First-principles data

Calculations on a single W adatom on Al(111) with Ge in a quarter of its top layer with r2SCAN+rVV10 (remark: this method missed its lab check on metal adatoms; functionals disagree on its spin; the added element's arrangement is assumed; one such structure, met by chance) yield an E_ads (free-atom reference) after it has entered or rearranged the surface of -7.847 eV.